Calculations on the splitting of surface-bound SiCl₄ into adsorbed SiCl₃ and one chlorine adatom on the silicon-terminated (101̄2) face of TaSi₂ precovered with 17.7 tantalum atoms per square nanometer (cell cross-section 1.53 nm^2) with rev-vdW-DF2 (remark: this method missed its lab check on clean surfaces' barriers; the layer has a lower arrangement that the search missed; the surface itself rearranges; the path may rise further; only an estimate, as no saddle converged; further bonds break past the saddle) yield a transition-state energy referenced to the vapor-phase reactant of -0.79 eV. With ωB97X-D3(BJ), we obtain for the gas-phase protolysis Ru(C2H5)Cp(CO)2 + PH3 → Ru(PH2)Cp(CO)2 + C2H6 a Ru-P distance (new bond, first product) of 2.39 Å, a Mayer bond index for the Ru-P bond formed in the first product of 0.95, a charge on Ru in the first product from Hirshfeld population analysis of 0.28 e, a H-C bond length in the second product (bond formed by the reaction) of 1.10 Å and a Mayer bond order (MBO) of the newly formed H–C bond in the second product of 0.98. Calculations on an O vacancy near the SiO₂/Si₀.₅Ge₀.₅(001) interface, with Si₀.₅Ge₀.₅ strained to Si (0.9 Å into the Si0.5Ge0.5 from interface 1, total charge 0, reaction: Si-Si + H2O → Si-OH + H-Si) with DFT-r2SCAN (remark: one path at one site in one model; the bonds that change differ from those named; the reactants have a lower arrangement; not checked against measurements) yield an IS energy referenced to the separated reactants, neutral site and gas-phase H₂O of -0.10 eV. Calculations on an isolated Al adatom at an Cu-alloyed A-type step edge on Al(111) (Cu in alternate edge sites) with transition-state theory on PBEsol with r2SCAN+rVV10's prefactor (remark: the same calculation in r2SCAN+rVV10 missed its lab check on barriers; the added element's arrangement is assumed; the prefactor is assumed, and may be tenfold off; only a scale, as the barrier is under 3 kT) yield a rate constant k(25 °C) per path for descent of the step by the exchange mechanism of 3.4e+12 s⁻¹, a rate constant k(100 °C) per path for descent of the step by the exchange mechanism of 3.4e+12 s⁻¹, a rate constant k(250 °C) per path for descent of the step by the exchange mechanism of 3.4e+12 s⁻¹ and a rate constant k(400 °C) per path for descent of the step by the exchange mechanism of 3.4e+12 s⁻¹. Calculations on SiH₃N(CH₃)₂* on Si-terminated NbSi₂(101̄2) precovered by N(CH₃)₂* at 3.9 nm⁻² (cell cross-section 1.53 nm^2) with rev-vdW-DF2 (remark: this method missed its lab check on clean surfaces; an adsorbed state may be short-lived) yield an E_ads (negative if bound) of -0.38 eV. With ωB97M-V/SMD//B3LYP-D4, we obtain for the wet-etch step in which acid hydrolysis with H₃O⁺(aq) breaks the B-O bond of B(OH)₂-OSi(OH)₃ (model cluster for borosilicate glass) (microsolvated by 2 extra waters, 1 mol/L etchant, associative route) (remark: this method missed its lab check; probably too high, as the hydronium must stay beside the bond) an electronic energy of the pre-reaction complex with respect to the separated reactants of -40.1 kJ/mol, an electronic energy of the first saddle point (B–O bond formation) measured from the separated reactants of -13.5 kJ/mol, an electronic energy of INT1 (adduct) relative to the isolated reactants of -13.2 kJ/mol, an electronic energy of the addition intermediate Int2 relative to the separated-reactant asymptote of 6.7 kJ/mol, a ΔE‡_elec (separated reactants → TS3, B–O bond rupture with H transfer) of 14.4 kJ/mol and an E_elec(PC) rel. to isolated reactants of -32.3 kJ/mol. Calculations on interstitial C at the Si core of the basal 90° Shockley partial in SiC (space group P63mc) (4H polytype, Burgers vector 1/3⟨1-100⟩, line along ⟨11-20⟩, glide plane (0001), core structure: glide set, with the single-period reconstruction, one defect per 12.3 Å of line) with HSE06 on r2SCAN geometries (remark: the same calculation in r2SCAN missed its lab check in Si; may include the metastable core's own relaxation) yield a dislocation binding energy for a Fermi level 0.76 eV above the valence band maximum, positive if attractive of 3.58 eV and a dislocation binding energy for a Fermi level 2.61 eV above the valence band maximum, positive if attractive of 4.69 eV. With r2SCAN+rVV10 on rescaled r2SCAN geometries, we obtain for S trapped at a vacancy in Ti (space group P63/mmc) (vacancies in equilibrium, under 1 bar of S2, if no compound forms) (remark: not checked against measurements; beyond the dilute limit, so only a formal value) a base-10 logarithm of the solid solubility of sulfur at 100 °C in atoms per matrix atom of 22.7, a base-10 logarithm of the solid solubility of sulfur at 400 °C in atoms per matrix atom of 10.8 and a base-10 logarithm of the solid solubility of sulfur at 800 °C in atoms per matrix atom of 5.3. Calculations on initially bare α-quartz SiO2(0001), closed by siloxane bridges, after replacing 1.4 O per nm² by S (1.44 nm² cell) with r2SCAN+rVV10 yield a Q_Bader (mean) of added S bound to 2 Si of -1.44 e and a mean length of the S-Si bonds formed by added S with Si coordination number 2 of 2.076 Å. Calculations on the etch step H(g) → H (on the site's neighbour Ge), with the surface's Ge-Ge parted (the first reaction of H• near the Ge-Ge back bond of (*Ge)3GeH) on Ge(111) surface with each topmost Ge atom bonded to one H atom (supercell cross-section 1.25 nm²) with RPBE//r2SCAN+rVV10 (remark: not checked against measurements) yield an E(product) − E(separated reactants) of -0.84 eV. Calculations on the reactant complex of the gas-phase abstraction Al(CH3CH(CH3)O)(CH3)2 + CF3 → Al(CH3C(CH3)O)(CH3)2 + CHF3 (spin multiplicity 2) with ωB97X-D3(BJ) yield a C-H bond length (bond that breaks during the reaction) of 1.11 Å, a Mayer bond order for the carbon–hydrogen bond that undergoes cleavage in the reaction of 0.93, a C–H distance (bond formed in the reaction) of 4.85 Å and a Mayer bond order of the new C–H bond made by the reaction of 0.00. Calculations on the boron–scandium complex (BGa–ScGa) in wurtzite gallium(III) nitride (space group P6₃mc) (charge 0, atom: B with 4 N at 1.61 to 1.74 Å, part of the defect) with HSE06 ΔSCF on r2SCAN geometries (remark: such values missed their lab check, which had only other elements) yield a B 1s core-level shift with respect to B_Ga in the 0 charge state of -0.06 eV.